Computed values

a C dangling bond (backed by three Si) near the interface of SiO2 on the polar faces of 4H-SiC (model 2) (0.8 Å into the 4H-SiC from interface 2, the C face, (000-1), of 4H-SiC against SiO2, total charge 0, reaction: C• + H2 → C-H + H) was studied in HISS + transition-state theory with a kT/h prefactor (remark: one path at one site in one model; the same calculation in HSE06 missed its lab check), where its common logarithm of the forward rate coefficient in s⁻¹, with zero-point correction, at 125 °C equals 1.1, its common logarithm of the forward rate coefficient in s⁻¹, with zero-point correction, at 400 °C equals 6.2, its common logarithm of the zero-point-corrected back-reaction rate in s⁻¹ at 125 °C equals 2.6 and its common logarithm of the zero-point-corrected back-reaction rate in s⁻¹ at 400 °C equals 7.1.